{"compound": "fluorinated wurtzite ZnO(10-10), with 11.9 F per nm²", "system": "ligand transfer F* + SiI4 → I* + SiFI3, which hands I to a top Zn atom (originally bonded to 4 F and 1 O), 1.34 nm² cell", "method": "r2SCAN+rVV10", "remark": "the surface is metastable, as it has a lower form", "length of the newly formed I-Zn bond in the product [Å]": 2.61}